tetragonal ThRhSi₃ (101) surface [I4mm]
functional: r2SCAN meta-GGA
surface energy: 1.6 J/m2

tetragonal InSn₂Br₅ (211) surface [I4/mcm]
functional: r2SCAN+rVV10
surface energy: 0.2 J/m2

SnIrTe [P21/c], (11-1) surface
functional: r2SCAN meta-GGA
surface energy: 1.1 J/m2

cubic Na₃SbSe₄ (211) surface
functional: r2SCAN meta-GGA
remark: may be polar
surface energy: 0.4 J/m2